DFT results

According to rev-vdW-DF2, the reaction cyclo[C(CHC)CHCHCHCHCH]* → cyclo[C(CHC)CHCCHCHCH]* + H* on Ru(10-11) has a C–H distance in the transition state, breaking bond of 1.64 Å, a ν_imag of the transition state (magnitude, slab frozen) of 866 cm-1, a Bader charge on the adsorbate in the transition state (net) of -1.21 e and a ZPVE correction to the forward barrier height of -0.21 eV.
At the rev-vdW-DF2 level, the surface reaction CHCHCCHO(ads) + O(ads) → CHCHCCO(ads) + OH(ads) on Cu(111) shows a C–H distance in the transition state, breaking bond of 1.37 Å, a d(H–O) at the transition state for the incipient bond of 1.27 Å, a ν_imag of the transition state (magnitude, slab frozen) of 1610 cm-1, a Bader charge on the adsorbate in the transition state (net) of -1.72 e and a ZPVE correction to the forward barrier height of -0.17 eV.
According to rev-vdW-DF2, the reaction CH3CHNHCH3* → CH3CNHCH3* + H* on Ir(111) has a C–H distance in the transition state, breaking bond of 1.45 Å, a ν_imag of the transition state (magnitude, slab frozen) of 608 cm-1, a Bader charge on the adsorbate in the transition state (net) of 0.03 e and a ZPVE correction to the forward barrier height of -0.16 eV.
According to rev-vdW-DF2, the reaction CpH* → (Cp)* + H* on Si-terminated CoSi2(111) has a C–H distance in the transition state, breaking bond of 1.36 Å, a ν_imag of the transition state (magnitude, slab frozen) of 791 cm-1, a Bader charge on the adsorbate in the transition state (net) of -0.34 e and a ZPVE correction to the forward barrier height of -0.19 eV.
According to rev-vdW-DF2, the reaction Ti(N(CH3)2)3(Cp)* → Ti(cyclo[CCHCHCHCH])(N(CH3)2)3* + H* on N/Ti-terminated TiN(100) has a C–H distance in the transition state, breaking bond of 1.41 Å, a ν_imag of the transition state (magnitude, slab frozen) of 1105 cm-1, a Bader charge on the adsorbate in the transition state (net) of -0.48 e and a ZPVE correction to the forward barrier height of -0.15 eV.
At the rev-vdW-DF2 level, the reaction cyclo[CH(O)CHCHCHCHCH]* → cyclo[CCH(O)CHCHCHCH]* + H* on Mo(111) shows a C–H distance in the transition state, breaking bond of 1.76 Å, a ν_imag of the transition state (magnitude, slab frozen) of 741 cm-1, a Bader charge on the adsorbate in the transition state (net) of -2.03 e and a ZPVE correction to the forward barrier height of -0.16 eV.
According to rev-vdW-DF2, CH2CHCH* dissociation to CHCHCH* + H* at the (111) surface of nickel has a C–H distance in the transition state, breaking bond of 1.70 Å, a ν_imag of the transition state (magnitude, slab frozen) of 826 cm-1, a Bader charge on the adsorbate in the transition state (net) of -0.64 e and a ZPVE correction to the forward barrier height of -0.13 eV.
At the rev-vdW-DF2 level, CHCHCHC* dissociation to CCHCHC* + H* at the (111) surface of rhodium shows a C–H distance in the transition state, breaking bond of 1.57 Å, a ν_imag of the transition state (magnitude, slab frozen) of 785 cm-1, a Bader charge on the adsorbate in the transition state (net) of -0.56 e and a ZPVE correction to the forward barrier height of -0.12 eV.